Calculated properties

* MgIn2Te4 (magnesium indium telluride) in R-3m: HSE06 theoretical E_g (direct) 0.96 eV
* CsTaWO6 in P4_122: HSE06 theoretical E_g (direct) 4.46 eV